Simulation summary

compound & case & theory & closest C···N contact distance among N atoms adjacent to C or to its site before relaxation [Å] & C–N stretching force constant for the nearest N among the neighbors of C and of its initial site [eV/Å²] & d(C–N) for the 2nd–3rd closest N neighboring C or its starting site [Å] & C–N stretching force constant for the 2nd to 3rd nearest N atoms among the neighbors of C and of its initial site [eV/Å²] & carbon–nitrogen separation for the 4th closest N in the combined coordination environment of C and its unrelaxed site [Å] & radial force constant for the 4th shortest C–N contact (counting N atoms neighbouring C or its unrelaxed site) [eV/Å²] \\
\hline
AlN & point defect C_{Al}, neutral, off-center C, 1 unpaired electron & DFT (r2SCAN) & 1.49 & 11.3 & 1.50 & 10.5 & 2.69 & 0.6 \\